Computed values

r2SCAN+rVV10 predicts that one Li atom on defect-free freestanding single-layer 1H-MoTe$_2$ (remark: not checked against measurements) has a through-sheet diffusion barrier from where the atom lands of 1.50 eV.
r2SCAN+rVV10 predicts that polar orthorhombic (Pca21) ZrO$_2$ with Al on 6.25% of the cation sites and compensating vacancies on 1.56% of the O sites ((111) thin film under 0% biaxial strain, one quasirandom Zr$_{30}$Al$_2$O$_{63}$ supercell) has a mean Bader net atomic charge on aluminum of 2.59 e, a mean Bader net atomic charge on zirconium of 2.69 e and a mean Bader net atomic charge on oxygen of -1.36 e.
scalar-relativistic MP2 predicts that an isolated pair of neutral Y and W atoms (lowest electronic state found, relative to the separate atoms) (remark: not checked against measurements; lacks spin-orbit coupling, which matters here) has a V(r = 1.1 Å) of 135.7 eV, a V(r = 1.2 Å) of 84.14 eV, a V(r = 1.3 Å) of 51.73 eV, a V(r = 1.4 Å) of 30.68 eV and a V(r = 1.8 Å) of 1.210 eV.
LAK gives monoclinic Ca$_2$Pt$_2$In in C2/c, monoclinic (crystal structure from r²SCAN, cell edges b, c, a in order of increasing length) a v$_F$ (Fermi-surface average) of 5.29 ×10⁵ m/s.
ωB97M-V/SMD//B3LYP-D4 with 12 explicit outer waters gives [Hg(NH$_3$)$_5$]2+ in water (trigonal bipyramid, spin singlet) a total IAO charge on the outer water molecules of 0.22 e.
r2SCAN + Boltzmann transport with a constant mean free path gives tetragonal YCuSb$_2$ in P4/nmm, tetragonal (DFT-r2SCAN optimised crystal structure) (remark: not checked against measurements) a transverse orbital magnetoresistance Δρ/ρ at Bλ = 100 T nm (averaged over three axes) of 2.2 %, a transverse orbital magnetoresistance Δρ/ρ at Bλ = 1000 T nm (averaged over three axes) of 62 %, a longitudinal Lorentz-force magnetoresistance Δρ/ρ$_0$ (three-axis mean, B × mean free path = 100 T nm) of 1.5 % and a longitudinal Lorentz-force magnetoresistance Δρ/ρ$_0$ (three-axis mean, B × mean free path = 1000 T nm) of 28 %.
r2SCAN+rVV10 gives an O atom (bonded to S, and to Ru of the surface; one of 2 alike) of intact adsorbed SO2 on bare Ru(0001) (coverage 0.99 per nm²) a r(O-S) of 1.57 angstrom, a d(O–Ru_surf) of 2.08 angstrom and a height above the topmost non-hydrogen atom of the adsorbate-free surface of 2.0 angstrom.
HSE06 on r2SCAN geometries predicts that an O atom (bonded to 1 In and 3 Zn; 3.06 Å from the defect) at an O vacancy (charge +2; the missing O was bonded to 1 In, 1 Ga and 2 Zn; nearest metals Zn at 2.0 Å, Ga at 2.1 Å, In at 2.3 Å, Zn at 2.8 Å and Zn at 3.0 Å) in amorphous In-Ga-Zn oxide (In:Ga:Zn = 5:1:6) (remark: such values missed their lab check; a learned potential made the glass) has a C_Q (e²qQ/h) of ¹⁷O of 1.68 MHz.
DFT-r2SCAN predicts that trigonal lanthanum(III) oxide in P$\bar{3}$m1, trigonal (A-type structure, in shear on (0001) along [-12-10], other stresses relaxed) (remark: the structure may change to another form before the highest stress; the indices depend on the axes' setting, which may be turned 180° about c from the usual one) has an interatomic distance of the most elongated La-O neighbor pair at 45.5% applied shear strain of 4.280 angstrom and an interatomic distance of the most elongated La-O neighbor pair at 49% applied shear strain of 4.356 angstrom.
DD-PBE0 on HSE06 geometries predicts that the phosphorus vacancy in cubic gallium(III) phosphide (charge -2, spin 1/2, about C2 symmetry, nucleus: P with 4 Ga at 2.36 to 2.39 Å, 6.39 Å from the atom with the most spin, mean of 2 alike) (remark: this charge is never the stable one) has a Voronoi atomic spin population ρ of 0.014 electrons.
DFT-r2SCAN predicts that an O atom (bonded to 3 In and 1 Ga; 2.76 Å from the defect) at interstitial H (charge +1; as a hydroxyl; nearest metals In at 2.5 Å, In at 2.6 Å, Ga at 2.6 Å, In at 2.6 Å and In at 2.7 Å) in a-InGaO (In:Ga = 2:1) (remark: not checked against measurements; a learned potential made the glass; without the cell's charged background, about 0.2 eV higher per unit of positive charge; with the core hole its sign may differ) has an O 1s BE shift (initial state only) vs. mean O BE of the defect-free film of 0.22 eV and a ΔE$_B$(O 1s, initial state) with respect to the same site in the defect-free cell of 0.10 eV.
RPBE//rev-vdW-DF2 predicts that rhombohedral Ta$_6$Zn$_7$ in R$\bar{3}$m, rhombohedral (remark: not checked against measurements) has an enthalpy of formation at 298 K (harmonic approximation) of -0.073 eV per atom.
DFT-PBEsol predicts that the bcc W(110) / 3.5 Si atoms per nm² / bcc W(110) junction (listed from the bottom up, close-packed rows parallel) (remark: the same calculation in r2SCAN missed its lab check; an idealized interface; the parted faces rebuild) has a W$_{sep}$ at the weakest cut of 6.21 J/m2.
DFT-HSE06 predicts that a silver atom occupying a silicon lattice site in β-trisilicon tetranitride has an E$_{ZPL}$ (hole capture, initial charge -3) of 3.19 eV, a structural relaxation energy after a defect of charge -3 captures a hole of 0.74 eV, an average phonon energy for hole capture in charge state -3 of 85 meV, a lower bound on the Huang–Rhys factor S for hole capture in charge state -3 of 8.8, a crossing-point barrier for nonradiative multiphonon hole capture by the center in charge state -3 of 2.01 eV and a luminescence peak if a centre of charge -3 captures a hole radiatively of 2.44 eV.
r2SCAN molecular dynamics gives the recoil ejection of Ge from the surface of bare Si$_{0.5}$Ge$_{0.5}$(100)-p(2×2) with asymmetric dimers (kick along the outward normal to the Ge atom, which has 2 Ge-Ge and 1 Ge-Si bonds to the surface and is outermost, 1.22 nm² cell at 0 K, one trajectory after a recoil of 7.518 eV) a magnetization integrated over the atomic spheres of the Ge at 131.34 fs of 0.66 Bohr magnetons and a magnetization integrated over the atomic spheres of the Ge at 171.09 fs of 0.72 Bohr magnetons.
PBE0-D3(BJ)//ωB97X-D3(BJ) gives gaseous B(CH2Ph)Cl2 (name: (benzyl)dichloroborane) an ionisation energy (vertical) of 8.81 eV and an adiabatic ionization energy of 8.55 eV.